Calculated properties

We ran r2SCAN+rVV10 on tetragonal ScPd2LiTe2 in I-42d, #122 and found that its volume per atom is 20.9 Å³/atom.
We ran r²SCAN on La31SnO32Se8S16 in Pmm2 and found that its volume per atom is 20.5 Å³/atom.